Within r²SCAN+rVV10, cesium silver indium chloride double perovskite [Fm-3m, No. 225] is found to have a mean force-constant self-term for Cs of 24 N/m, a mean force-constant self-term for Ag of 45 N/m, a mean force-constant self-term for In of 160 N/m and a mean force-constant self-term for Cl of 55 N/m.
Cu2HgSiSe3S [Cm, No. 8] was studied in r2SCAN, where its mean force-constant self-term for Cu equals 59 N/m, its mean force-constant self-term for Hg equals 64 N/m, its mean force-constant self-term for Si equals 228 N/m, its mean force-constant self-term for Se equals 140 N/m and its mean force-constant self-term for S equals 152 N/m.